Computed values

Calculations on the Be interstitial (Beᵢ) in AgAsS [Pnma] with the study of a defect (r²SCAN, against HSE06's band edges) yield a defect formation energy for a midgap Fermi level, minimized over the allowed atomic chemical potentials of 2.13 eV and a midgap interstitial formation energy E_form relative to the elemental phase of 0.10 eV. Calculations on interstitial F in Ba2TiO4 [P21/c] with the study of a defect (r²SCAN, against HSE06's band edges) yield a defect formation energy for a midgap Fermi level, minimized over the allowed atomic chemical potentials of 0.83 eV and a formation energy of interstitial F at mid-gap, referenced to elemental F of -3.02 eV.